First-principles data

α-cristobalite SiO2(101) with 4.9 single silanols per nm², reaction O-Cu(dmap)* + H2 → O-CuH* + Hdmap (co-reactant's ligand exchange; following O-H* + Cu(dmap)2 → O-Cu(dmap)* + Hdmap; the grafted Cu is bonded to one O and one OH of the surface; dmap = 1-dimethylamino-2-propoxo), 1.63 nm² cell | transition-state theory on ωB97M-V//r2SCAN+rVV10 with a CCSD(T) cluster correction (remark: r2SCAN+rVV10 missed its lab check on barriers; the products lie above the transition state; the reference surface relaxed to a lower form) | log10 of the number of barrier crossings per second per free site from the gas at 1 Torr, 100 °C -13.9 | log10 of the number of barrier crossings per second per free site from the gas at 1 Torr, 200 °C -10.1 | log10 of the number of barrier crossings per second per free site from the gas at 1 Torr, 300 °C -7.6 | log10 of the number of barrier crossings per second per free site from the gas at 1 Torr, 400 °C -5.9